the gas-phase dissociative ionization e⁻ + HfCl2(NEtMe) → HfCl2⁺ + NEtMe + 2 e⁻ | CCSD(T)//ωB97X-D3(BJ) (remark: not checked against measurements) | minimum energy thermochemically required for the reaction at 0 K 11.70 eV
the gas-phase dissociative ionization e⁻ + ZnMe2(OMe2) → ZnMe(OMe2) + CH3⁺ + 2 e⁻ | CCSD(T)//ωB97X-D3(BJ) (remark: not checked against measurements) | minimum energy thermochemically required for the reaction at 0 K 13.08 eV
dissociative ionization of gaseous Cr(OAc)3 by electron impact to give Cr(OAc)2, rearranged OAc⁺ and 2 outgoing electrons | B2GP-PLYP-D3(BJ)//ωB97X-D3(BJ) (remark: not checked against measurements) | minimum energy thermochemically required for the reaction at 0 K 11.07 eV
Cl⁺ + TiCl3(thf) + 2 e⁻ channel of gas-phase electron-impact ionization of TiCl4(thf), thf: tetrahydrofuran | r²SCAN-D4//ωB97X-D3(BJ) (remark: not checked against measurements) | minimum energy thermochemically required for the reaction at 0 K 16.53 eV
gas-phase dissociative ionization e⁻ + YCl3(NMe3) → YCl3 + NMe3⁺ + 2 e⁻ | r²SCAN-D4//ωB97X-D3(BJ) (remark: not checked against measurements) | minimum energy thermochemically required for the reaction at 0 K 9.17 eV
gas-phase ion-pair formation e⁻ + Pd(OH)(Me-amd) → Pd(Me-amd)⁺ + OH⁻ + e⁻, Me-amd: N,N'-dimethylacetamidinato | PBE0-D3(BJ)//ωB97X-D3(BJ) (remark: not checked against measurements) | minimum energy thermochemically required for the reaction at 0 K 7.89 eV
gas-phase dissociative ionization e⁻ + Ru(CO)4(py) → Ru(CO)3(py) + CO⁺ + 2 e⁻, py: pyridine | ωB97M-V//ωB97X-D3(BJ) (remark: not checked against measurements) | minimum energy thermochemically required for the reaction at 0 K 15.33 eV
gas-phase dissociative ionization e⁻ + MgCl(NEtMe) → Mg(NEtMe)⁺ (rearranged) + Cl + 2 e⁻ | CCSD(T)//ωB97X-D3(BJ) (remark: not checked against measurements) | minimum energy thermochemically required for the reaction at 0 K 11.49 eV
the gas-phase dissociative ionization e⁻ + Se(NEtMe)2 → Se(NEtMe) + NEtMe⁺ (rearranged) + 2 e⁻ | ωB97M-V//ωB97X-D3(BJ) (remark: not checked against measurements) | minimum energy thermochemically required for the reaction at 0 K 6.94 eV
dissociative attachment of an electron to an isolated MoO2Cl2(thf) molecule to give atomic chlorine and a MoO2Cl(thf)⁻ anion made up of loosely bound fragments, thf: tetrahydrofuran | ωB97M-V//ωB97X-D3(BJ) (remark: not checked against measurements; a ground state's spin is unsure) | minimum energy thermochemically required for the reaction at 0 K 1.79 eV
gas-phase dissociative electron attachment e⁻ + MnCp(CO)(NCMe) → Mn(CO)(NCMe)⁻ + Cp, NCMe: acetonitrile | ωB97M-V//ωB97X-D3(BJ) (remark: not checked against measurements; a ground state's spin is unsure; spin-contaminated) | minimum energy thermochemically required for the reaction at 0 K 2.32 eV
gas-phase dissociative ionization e⁻ + HfF2(NMe2) → HfF2 + NMe2⁺ (rearranged) + 2 e⁻ | PBE0-D3(BJ)//ωB97X-D3(BJ) (remark: not checked against measurements; the spin-orbit correction may lower a closed shell slightly too much) | minimum energy thermochemically required for the reaction at 0 K 9.91 eV